Calculated properties

| crystal | symmetry | case | theory | remark | result |
|---|---|---|---|---|---|
| wurtzite AlN | P63mc | B on Al's site next to S on N's site, charge 0, spin 1/2, about Cs symmetry, nucleus: Al with 4 N at 1.87 to 1.93 Å, 3.09 Å from the atom with the most spin, mean of 2 alike | DD-PBE0 on HSE06 geometries | this charge is never the stable one; the sign means little, as η is near 1 | ²⁷Al quadrupolar coupling constant 1.62 MHz |
| reaction AlH3(N(CH3)3)* → AlH3* + N(CH3)3* on Mo(110) precovered with 2.3 (Cp) per nm² | - | A = 1.75 nm² | rev-vdW-DF2 | this method missed its lab check on clean surfaces' barriers; the clean surface was searched harder than the layer; the clean surface's cell may differ in width | ΔETS relative to the clean surface (gas-phase reference for both) -0.14 eV |
| In-Gd co-doped wurtzite AlN with 16.7% In and 16.7% Gd on the cation sites | - | 0 GPa, one Al32In8Gd8N48 quasirandom supercell, lowest of the unconstrained ferroelectric switching paths found, 48 formula units | r²SCAN | not checked against measurements | switching barrier Eb 58.1 meV per formula unit |
| a-Ta2O5 (4.7 OH/nm²) | - | Zr atom (in C7H12NOZr; bonded to O, N and 5 C, and to O of the surface) of the adsorbed product of the step O-Zr(C5H5)(NMe2)2* + H2O → O-Zr(C5H5)(NMe2)(OH)* + HNMe2 (earlier: ZrCp(NMe2)3 binds at O-H and loses NMe2 as HNMe2), coverage = 0.79/nm2 | r2SCAN ΔSCF on r2SCAN+rVV10 geometries | its lab check passed, but had no case like this; one small patch, and a learned potential made the glass; the surface is metastable, as it has a lower form; its calibration, in a metal, may not carry over; the product may have lower forms; less sure for a transition metal in a compound | Zr 3d5/2 core-level binding energy (CLBE, from the surface's pre-adsorption vacuum level, aligned to one measured peak) 185.86 eV |
| fluorine incorporated in place of oxygen in an amorphous In-Ga-O network (In-to-Ga ratio of 1 to 1) | - | O site originally coordinated by Ga (2.02 Å) and three In (2.09, 2.17 and 2.33 Å) | r²SCAN | a learned potential made the glass; not checked against measurements; one site in one model | Fermi level, counted upwards from the conduction band minimum, at which the ion takes two electrons and parts into a neutral O vacancy and a distant ion (charge +1) 0.37 eV |
| Cr_ad on free-standing ML phosphorene | - | - | rev-vdW-DF2 | - | stable charge state at midgap Fermi level 0.00 e |
| Si–Si bond rupture in aqueous medium with OH⁻ as the etching species (silicon represented by the cluster Si(SiH3)(OH)2–SiH3) | - | explicit solvation by 4 further H2O, 1 mol dm⁻³ etchant, by an associative mechanism | ωB97M-V/SMD//B3LYP-D4 | this method missed its lab check | maximum Gibbs energy rise from the reactants or any minimum to a later transition state at 25 °C 53.0 kJ mol⁻¹; log10(k_Eyring/s⁻¹) per bond at 25 °C with 1 mol/L etchant 3.5; decimal logarithm of the second-order Eyring rate coefficient per bond in dm³ mol⁻¹ s⁻¹ at 25 °C and infinite dilution 7.2 |
| hydroxylated α-Al2O3(0001) surface with 15.3 bridging OH groups per nm² | - | band of the Si-O stretch of O bonded to two Al and Si (mixed with the bend of OH bonded to two Al; skeletal bend at Si bonded to three C and O; one mode per cell) at the reacting site before the step O-SiMe3* + AlMe3 → O-AlMe2* + SiMe4 (earlier: SiMe3(NMe2) binds at O-H and loses NMe2 as HNMe2), simulation cell of 1.4 nm² | rev-vdW-DF2 | such values missed their lab check in r2SCAN+rVV10 | harm. freq. 906 1/cm |
| elementary step BBr2* + * → BBr* + Br* on W(110) | - | - | r2SCAN+rVV10//rev-vdW-DF2 | not checked against measurements | ΔE_rxn (species adsorbed separately) -1.28 eV |
| fluorinated monoclinic HfO2(-111), with 18.3 F per nm² | - | C atom (bonded to 3 H and C; 1.4 Å above the adsorbate-free surface's top heavy atom) of intact adsorbed ZnEt2, coverage 0.76 per nm² | PBEsol ΔSCF on r2SCAN+rVV10 geometries | its lab check passed, but had no case like this; the surface is metastable, as it has a lower form; a bond of the surface opens | C 1s core-level binding energy (CLBE, from the surface's pre-adsorption vacuum level, aligned to one measured peak) 290.24 eV |
| S vacancy with added H near the interface of amorphous Al2O3 on monolayer MoS2 | - | d = 1.5 Å from interface 1 into ML MoS2 | r2SCAN+rVV10 | one site in one model; shallow levels aren't counted; the passivant doesn't stay bonded at the defect; its depth differs with its charge | equilibrium charge state at EF = E_VBM of monolayer MoS2 1 e; equilibrium charge state (EF at the 1L-MoS2 CBM) -1 e |
| homogeneous gas reaction in which WF6 and Ga(CH3)3 swap ligands to yield W(CH3)F5 and Ga(CH3)2F | - | - | r2SCAN-D4//ωB97X-D3(BJ) (ωB97X-V for some structures) | not checked against measurements; the saddle lies below the separated products | H(TS) − H(separated reactants) at 298 K on the singlet (S = 0) surface 40.0 kJ mol⁻¹ |
| cubic boron nitride | - | vacancy–C complex (V_N–C_N), q = -1, S = 1/2, approximate Cs symmetry | HSE | - | total spin population on the B atoms 0.85 electrons; total spin population on the C atoms 0.00 electrons; total spin population on the N atoms 0.15 electrons |
| gaseous BH2F | - | name: fluoroborane | binary-encounter-Bethe (BEB) theory on G0W0 levels//ωB97X-D3(BJ) | not checked against measurements | electron energy at the ionization cross section maximum 93 eV |
| monoclinic indium gallium zinc oxide | P2/m | Si–N complex (Si_Ga–N_O), cation-ordered cell, O site with 2 Ga + 2 Zn neighbours and average bond length 2.03 Å, M = 1 μB at charge +3, M = 0 μB at charge +2 | HSE | the pair isn't bound at some charges | generalized coordinate change ΔQ, charge states +3/+2 3.93 amu^½ Å; largest atom displacement on changing charge state, +3/+2 0.36 Å |
| clean copper (100) surface | - | ordered monolayer of the carboxylic acid C12H22O2 (R-COOH → RCOO* + ½ H2, R = undec-10-enyl) | r2SCAN+rVV10 on rev-vdW-DF2 geometries | not checked against measurements; a small difference, which magnifies errors | ΔE_rxn per additional molecule for a coverage change from 3.94 to 4.51 nm⁻² (exothermic if negative) -1.8 eV; ΔE_rxn per additional molecule for a coverage change from 4.51 to 5.26 nm⁻² (exothermic if negative) -2.5 eV |
| tetragonal copper dialuminide | I4/mcm | C16-type structure, fully relaxed shear deformation in the (110)[1-11] system | r²SCAN | - | Cauchy shear stress at 18.4% shear strain 6.80 GPa; Cauchy shear stress at 19.2% shear strain 6.72 GPa; Cauchy shear stress at 21% shear strain 6.65 GPa; Cauchy shear stress at 22.8% shear strain 6.73 GPa; Cauchy shear stress at 24.5% shear strain 6.81 GPa |
| cleavage of the Si–O bond by HF in water for the SiF3-OSiF3 cluster model of SiO2 | - | explicit solvation by 3 further H2O, 1 mol dm⁻³ etchant, by an associative mechanism | PBE0-D3(BJ)/SMD//B3LYP-D4 | this method missed its lab check | free energy of the product complex with respect to the isolated reactants at 25 °C 2.6 kJ mol⁻¹ |
| Mg-Si co-doped wurtzite AlN with 8.33% Mg and 8.33% Si on the cation sites | - | (0001)-oriented film at -2% epitaxial strain, biaxial, one Al40Mg4Si4N48 special quasirandom structure, uniform switching through the hexagonal layered (h-BN-type) phase | r2SCAN+rVV10 | - | mean anion–cation relative displacement 1.248 Å; effective anion charge averaged over the switching path -2.94 e |
| diffusion of the pair of substitutional Nb and a vacancy on Al sites along the Σ3 (112)[1-10] symmetric tilt grain boundary in CsCl-type IrAl | - | - | GGA-PBEsol | not checked against measurements; a path might leave an antisite behind | energy barrier to migration along [1-10] 2.88 eV; lowest-direction migration energy relative to bulk -0.93 eV; migration barrier in the easiest direction minus the bulk's, plus the segregation energy -1.44 eV |
| trigonal stannic sulfide | P-3m1 | 1T, tensile strain along [10-10] with all other stresses allowed to relax | r2SCAN+rVV10 | - | minimum eigenvalue of the acoustic tensor at 10% tensile strain 9.4 GPa; minimum eigenvalue of the acoustic tensor at 12.5% tensile strain 8.6 GPa |
| extra B atom at an interstitial site near the amorphous Al2O3/amorphous InGa3Zn2O8 interface | - | 1.4 Å into the amorphous InGa3Zn2O8 from interface 2, bonded to 4 O at charge +3, bonded to 1 Ga + 2 O at charge +1 | HSE | one site in one model; one charge is only metastable; the glass itself may hold the carrier; includes a wider rearrangement of the stack; the defect moves or rebonds away from this site; not converged with the cell's size; an unsure charge correction; its depth differs with its charge; this method missed its lab check | Fermi level above the amorphous InGa3Zn2O8 VBM at which charge states +3 and +1 have equal formation energy 3.48 eV; (+3/+1) charge transition level below the CBM of amorphous InGa3Zn2O8 -0.61 eV; Fermi level above the amorphous Al2O3 VBM at which charge states +3 and +1 have equal formation energy 3.09 eV; (+3/+1) charge transition level below the CBM of amorphous Al2O3 2.34 eV |
| initially bare Al(111), then modified (added F: 14.5 per nm²) | - | recoil ejection of AlF from the surface, kick along the outward normal to the group AlF as a whole, which has 1 Al-Al and 4 Al-F bonds to the surface and whose Al lies 1.46 Å below the highest atom, 0.83 nm² cell at 0 K, one trajectory after a recoil of 8.315 eV, the departing fragment being the kicked atoms with any ligands that hung on them, less any that have broken away | r2SCAN molecular dynamics | - | sphere-projected magnetic moment of the leaving fragment at 9 fs 0.00 μ_B; sphere-projected magnetic moment of the leaving fragment at 20.97 fs 0.00 μ_B; sphere-projected magnetic moment of the leaving fragment at 34.83 fs 0.28 μ_B; sphere-projected magnetic moment of the leaving fragment at 55.68 fs 0.30 μ_B; sphere-projected magnetic moment of the leaving fragment at 79.76 fs 0.31 μ_B; sphere-projected magnetic moment of the leaving fragment at 105.59 fs 0.30 μ_B |
| zinc-blende SiGe | - | W interstitial (W_i), an ordered alloy, charge +1, spin 1/2, about C3v symmetry, nucleus: Ge with 4 Si at 2.40 to 2.52 Å and 1 W at 2.79 Å, 2.79 Å from the atom with the most spin, mean of 3 alike | PBEsol on HSE06 geometries | sensitive to the k-mesh | net unpaired spin inside the atomic Voronoi polyhedron 0.038 electrons |